Computed values

dried amorphous SiO2, with strained, exposed Si and 1.4 free OH per nm², C atom (in C2H6N; bonded to 3 H and N; one of 2 alike) of reacted Ta(NMe2)5 (split into C8H24N4Ta (on O) and C2H6N (on Si)), coverage 0.69 per nm² | HSE06 ΔSCF on r²SCAN+rVV10 geometries (remark: its lab check passed, but had no case like this; one small patch, and a learned potential made the glass; the surface is metastable, as it has a lower form; other products may be lower) | C 1s core ionization energy (relative to the vacuum level of the surface with no adsorbate, calibrated using one experimental peak): 291.61 eV